Calculated properties

According to LDA, a sheet of NbSnS2Se2 (remark: doubtful) has a WF of 5.49 eV. According to GFN1-xTB (tight binding), Ga3ScO6 (R3) has a B<sub>0</sub> of 127 GPa. According to PBEsol, CsF<sub>6</sub>SnTl (P3m1) has a lowest Γ-point phonon frequency excluding acoustic modes (imaginary reported as negative) of 25.45 cm-1. At the PW91 level, As<sub>2</sub>MgO<sub>5</sub> (Cmcm) (remark: doubtful) shows an electronic DOS in a window of about ±0.4 eV centered on the Fermi energy of 0.201 states/eV per atom. According to LDA, AuGaSeTe (P-6m2) (remark: doubtful: it includes the strain energy of another functional's geometry) has a ΔE<sub>f</sub> of 0.08 eV per atom. According to PBE, Co<sub>2</sub>In<sub>4</sub>Pr<sub>5</sub> (Pbam) has a ΔE<sub>f</sub> of -0.37 eV per atom. According to PBEsol, CoPtSi<sub>2</sub> (P2<sub>1</sub>) has a distance from silicon to the closest atom in its first coordination shell of 2.316 angstrom and a maximum first-shell bond length around silicon of 3.083 angstrom. According to vdW-DF-cx, graphite (C) (P63/mmc) (+1.12% shear strain between [1-100] and [11-20]) (remark: without LO-TO splitting) has a highest-frequency Γ mode without LO–TO splitting of 1604 cm-1. When unstrained C (hexagonal graphite, P63/mmc) is measured, the highest zone-centre phonon is 1588 cm⁻¹ (298 K, E1u mode, infrared-active, infrared reflectance).